Task: estimate the DFT-r2SCAN result for SrPdSn2Si (I4mm).
Answer: density of states at the Fermi energy 0.30 per eV per atom

Task: estimate the DFT-r2SCAN result for Mn4Ni15Sb (P4/mmm).
Answer: density of states at the Fermi energy 0.48 per eV per atom

Q: What does r2SCAN+rVV10 give for Sr3Sb (Pnma)?
A: The density of states at the Fermi energy is 0.33 per eV per atom.

Task: estimate the DFT-r2SCAN result for In5LaRh6 (Cmmm).
Answer: density of states at the Fermi energy 0.33 per eV per atom

Q: What does DFT-r2SCAN give for HfMoNbZn (P4mm)?
A: The density of states at the Fermi energy is 0.78 per eV per atom.

Task: estimate the DFT-r2SCAN result for Mo3TiV (Cmcm).
Answer: density of states at the Fermi energy 0.90 per eV per atom

Q: What does DFT-r2SCAN give for BaCaPd2 (Amm2)?
A: The density of states at the Fermi energy is 0.18 per eV per atom.

Task: estimate the DFT-r2SCAN result for VPd12Cu3 (P4/mmm).
Answer: density of states at the Fermi energy 0.98 per eV per atom